{"compound": "Bi3Pb4", "space_group": "P63/m", "method": "r²SCAN+rVV10", "volume [A^3/atom]": 30.7}
{"compound": "tungsten diboride", "space_group": "R-3m", "method": "r2SCAN meta-GGA", "density ρ [g/cm³]": 12.46, "energy of cohesion [eV/atom]": 7.12, "density of states at the Fermi energy [per eV per atom]": 0.30, "experimental value": "WB2 (hexagonal): density = 12.75 g/cm³"}